Calculated properties

According to r2SCAN+rVV10//rev-vdW-DF2, the dissociation of adsorbed Ni(CH₂CHCH₂)₂ into adsorbed Ni(CH₂CHCH₂) and CH₂CHCH₂ on Si-terminated NiSi₂(111) with 5.2 preadsorbed I atoms per nm² (slab cell with a surface area of 1.15 nm²) (remark: the same calculation in rev-vdW-DF2 missed its lab check on clean surfaces' barriers) has a forward barrier Ea,fwd, referenced to the adsorbed reactant of 0.27 eV, a transition-state energy relative to the gas-phase reactant of -1.80 eV and a transition-state energy relative to that on the clean surface, both referenced to the gas phase of 1.23 eV.
According to rev-vdW-DF2, the band of the Si-O stretch of O bonded to Hf and Si (mixed with the symmetric Hf-O stretch of O bonded to Hf and Si; motion of the slab's own bonds; the higher in wavenumber of 2 such; one mode per cell) at the reacting site after the step (O)2HfCl2* + H2O → (O)2HfCl(OH)* + HCl (earlier: HfCl4 binds at O-H and loses Cl as HCl, then the grafted group loses Cl as HCl to another O-H) on amorphous SiO₂ slab bearing 4.1 OH per square nanometer of surface (1.5 nm² per periodic cell) (remark: such values missed their lab check in r2SCAN+rVV10; one small patch, and a learned potential made the glass; the product may have lower forms) has a wave number (harmonic) of 1092 cm⁻¹.